We ran DD-PBE0 on H interstitial in amorphous In-Sn-O (In:Sn = 9:1) (remark: a learned potential made the glass; the activation energy is too high, to judge by measurements on In-Ga-Zn oxides) and found that its spread (σ) between samples of the long-range migration energy barrier from the most stable site, charge +1 is 0.17 eV.

When interstitial H in amorphous In-Ga oxide (In:Ga = 1:5) is calculated with HSE06 (remark: a learned potential made the glass; the activation energy is too high, to judge by measurements), the spread (σ) between samples of the long-range migration energy barrier from the most stable site, charge +1 is 0.11 eV.

We ran r²SCAN on interstitially incorporated H in amorphous In–Ga–Sn–Zn–O (atomic ratio In:Ga:Sn:Zn = 2:1:1:2) (remark: a learned potential made the glass; the activation energy is too high, to judge by measurements on In-Ga-Zn oxides) and found that its spread (σ) between samples of the long-range migration energy barrier from the most stable site, charge +1 is 0.17 eV.